DFT results

Lu on Hf's site next to W on Hf's site in monoclinic HfO2 (P21/c) (charge 0, spin 1/2, about C1 symmetry, nucleus: W with 7 O at 1.92 to 2.22 Å, part of the defect and with the most spin) was studied in DD-PBE0 on HSE06 geometries (remark: transition-metal guests' couplings missed their lab check; much of the isotropic part may be the PAW potential's error; the PAW potential made test molecules' isotropic parts too large; the orbital term is left out, and may be large; the isotropic part lacks core polarization), where its ¹⁸³W Fermi contact coupling a_iso equals -195 MHz.